1. indium gallium telluride (In₃GaTe₄), ultrathin sheet, +1.5% uniaxial strain along a shortest lattice vector: HSE06@PBE electron affinity 3.9 eV
2. SnCdSeTe, ultrathin sheet, +1% biaxial strain in its plane: DFT (LDA) (remark: doubtful) electron affinity 4.6 eV
3. CrCoS₂Br₂, ultrathin sheet, +2% uniaxial strain along a shortest lattice vector: DFT-r2SCAN electron affinity 5.5 eV
4. thallous oxide, ultrathin sheet: DFT-r2SCAN electron affinity 3.8 eV
5. WMo2S6, sheet: TASK electron affinity 4.1 eV
6. zirconium(IV) sulfide, ultrathin sheet, on the lattice of SnS2: DFT (LDA) electron affinity 5.5 eV
7. C3NH5I, sheet, on the lattice of C3NH5Br: DFT-r2SCAN electron affinity 2.8 eV
8. HfS2, sheet: DFT-PBEsol electron affinity 5.2 eV
9. MoSSe, ultrathin sheet: DFT (LDA) (remark: doubtful) electron affinity 4.5 eV
10. Sn₂SeTe, ultrathin sheet: rMS-RPBEl electron affinity 3.3 eV
11. bismuth oxide iodide, ultrathin sheet, +0.75% biaxial strain in its plane: DFT-r2SCAN electron affinity 4.8 eV
12. Sb₂SeS₂, ultrathin sheet, -1.5% biaxial strain in its plane: PBEsol+D3(BJ) electron affinity 4.2 eV